Calculated properties

trigonal ordered MoS0.5Te1.5 in P-3m1, -3% (0001) biaxial strain, out-of-plane dimension fixed
functional: PBEsol+DMFT
largest screened d-shell local moment in the paramagnetic phase: 0.000 μ_B
max. d-shell μ_inst: 1.764 μ_B